Computed values

Sn(100)/TiO2(001) (brookite structure) interface by r2SCAN+rVV10 with HSE06 band edges → n-type Schottky barrier height 0.52 eV
crystalline W3YN4 on amorphous HfO2 with 4.5 O/nm² between them by r2SCAN meta-GGA (remark: a learned potential made the glass) → work function of the separated electrode 4.551 eV
ZnO(10-10)/Pd3Sn interface by r2SCAN with HSE06 band edges (remark: this method failed its lab check) → n-type Schottky barrier height 0.03 eV, p-type Schottky barrier height 2.47 eV
P6222 CrSi2(10-10)/Fd-3m La2Hf2O7(110) by r2SCAN+rVV10 → minimum atom–atom distance between film and substrate 1.70 angstrom
Fd-3m PrPt2(110)/R-3m B6As(10-11) by r2SCAN+rVV10 → minimum atom–atom distance between film and substrate 2.13 angstrom, interface dipole potential step ΔV -2.73 eV
C2/m NbSb2(20-1)/P-1 HfZrO4(001) [baddeleyite (001)] by r2SCAN+rVV10 → minimum atom–atom distance between film and substrate 2.07 angstrom, interface dipole potential step ΔV 0.24 eV
P-4m2 AlInAs2(100) [zincblende (110)]/F-43m InAs(110) by r2SCAN+rVV10 → interface separation work (W_sep) 1.61 J m⁻², d_min across the interface 2.46 angstrom, interfacial dipole shift 0.18 eV
Fm-3m NiSi2(111)/P-3m1 ZrS2(0001) by r2SCAN+rVV10 (remark: this method failed a lab check: work of separation) → interface separation energy 0.98 J m⁻²
F-43m InAs(110) on top of I-42d AgGaTe2(110) by HSE06 hybrid DFT (remark: not checked against measurements) → valence band offset (InAs relative to AgGaTe2) -0.10 eV, conduction band offset (InAs relative to AgGaTe2) -0.88 eV
CoGa on AlN(0001) by r2SCAN with HSE06 band edges (remark: this method failed its lab check) → n-type Schottky barrier height 2.59 eV, p-type Schottky barrier height 3.01 eV
Fd-3m La2Zr2O7(110) on Pnma GaO2H(100) by r2SCAN+rVV10 → interface separation energy 0.71 J m⁻², minimum atom–atom distance between film and substrate 0.99 angstrom, interface dipole potential step ΔV -0.96 eV
Ti(0001) on Nb2C(0001) (anti-CdI2 structure) by r2SCAN+rVV10 (remark: this method failed its lab check) → work of interfacial separation per unit area 4.66 J m⁻², work of adhesion (limited to the metal's work of cohesion) 4.66 J m⁻²
F-43m CuCl(110) on top of I-42d CuInS2(110) by r2SCAN+rVV10 with HSE06 band edges (remark: this method missed its lab check) → valence band offset (CuCl relative to CuInS2) 0.01 eV, conduction band offset (CuCl relative to CuInS2) 1.18 eV
P-4m2 InGaAs2(100) [zincblende (110)] on F-43m CdSe(110) by r2SCAN+rVV10 with dielectric-dependent hybrid r2SCAN band edges (remark: not checked against measurements) → valence band offset (InGaAs2 relative to CdSe) 1.06 eV, conduction band offset (InGaAs2 relative to CdSe) -0.10 eV
AlGaN2(0001)/RuO2 interface by r2SCAN with HSE06 band edges (remark: this method failed its lab check) → n-type Schottky barrier height 2.00 eV, p-type Schottky barrier height 2.18 eV
R-3m KTbS2(10-14) on top of Fm-3m NaBr(100) by r2SCAN+rVV10 with HSE06 band edges (remark: 4f levels left out) → valence band offset (KTbS2 relative to NaBr) 1.53 eV, conduction band offset (KTbS2 relative to NaBr) -0.67 eV
GaP(001)/Nb3Ga interface by r2SCAN with HSE06 band edges (remark: this method failed its lab check) → n-type Schottky barrier height 0.96 eV, p-type Schottky barrier height 1.27 eV
Fm-3m NiSi2(110) on Pn-3m SiC2N4(110) by r2SCAN+rVV10 → minimum atom–atom distance between film and substrate 1.87 angstrom, interface dipole potential step ΔV 0.37 eV
a-La0.7Si0.3O1.65/MoS2 monolayer stack by r2SCAN with hybrid band edges (remark: a learned potential made the glass; this method failed its lab check) → conduction-edge offset (barrier for electrons) 3.73 eV, valence-edge offset (barrier for holes) 0.213 eV
Ge(001)/Ti3Rh5 interface by r2SCAN with HSE06 band edges (remark: this method failed its lab check) → n-type Schottky barrier height 0.49 eV, p-type Schottky barrier height 0.16 eV
P-3m1 TiTe2(0001) on P-3m1 CaMg2N2(0001) by r2SCAN+rVV10 with HSE06 band edges (remark: this method failed a lab check: a barrier's change between two metals on one substrate) → n-type Schottky barrier height 2.84 eV, p-type Schottky barrier height 0.47 eV
Fm-3m Al(100) on P-421m AgYTe2(001) by r2SCAN+rVV10 with HSE06 band edges (remark: this method failed a lab check: a barrier's change between two metals on one substrate) → n-type Schottky barrier height 0.49 eV, p-type Schottky barrier height 0.95 eV
NiAl(110)/La2SiO5(100) (X1 oxyorthosilicate type) interface by r2SCAN+rVV10 with HSE06 band edges → n-type Schottky barrier height 3.25 eV
Fd-3m LaPt2(100) on R-3m LaCuO2(01-12) by r2SCAN+rVV10 with HSE06 band edges (remark: this method failed a lab check: a barrier's change between two metals on one substrate) → n-type Schottky barrier height 1.22 eV, p-type Schottky barrier height 2.59 eV
amorphous Mg0.8Sc0.2O1.1 on Si by r2SCAN meta-GGA (remark: a learned potential made the glass; this method failed its lab check) → gate dielectric density 3.149 g/cm3, high-frequency dielectric constant of the insulator 3.181
P-3m1 Pd3P2S8(0001) on Fd-3m Si(111) by r2SCAN+rVV10 with HSE06 band edges → valence band offset (Pd3P2S8 relative to Si) -1.42 eV, conduction band offset (Pd3P2S8 relative to Si) -0.01 eV
Bi(0001) on ZrC(001) (rock salt structure) by r2SCAN+rVV10 → work of interfacial separation per unit area 0.66 J m⁻², work of adhesion (limited to the metal's work of cohesion) 0.62 J m⁻², Young's contact angle 0 °, vertical distance across the interface 2.89 angstrom
P3121 Se(10-10)/P-3m1 SrMg2As2(0001) by r2SCAN+rVV10 → interface separation energy 0.52 J m⁻², minimum atom–atom distance between film and substrate 2.63 angstrom, interface dipole potential step ΔV 0.42 eV
β-Ga2O3(100)/Hf2Ga interface by r2SCAN with HSE06 band edges (remark: this method failed its lab check) → n-type Schottky barrier height 0.03 eV, p-type Schottky barrier height 4.16 eV
Cd(0001)/Nb-terminated Nb2AlC(0001) (211 MAX type) interface by r2SCAN+rVV10 → work of interfacial separation per unit area 3.23 J m⁻², vertical distance across the interface 2.43 angstrom
I4/mcm W5Si3(100) on 4H SiC(10-10) by r2SCAN+rVV10 with HSE06 band edges (remark: this method failed a lab check: a barrier's change between two metals on one substrate) → n-type Schottky barrier height 1.54 eV, p-type Schottky barrier height 1.61 eV
CdTe(110)/Nb3Ga2 interface by r2SCAN with HSE06 band edges (remark: this method failed its lab check) → n-type Schottky barrier height -0.07 eV, p-type Schottky barrier height 1.31 eV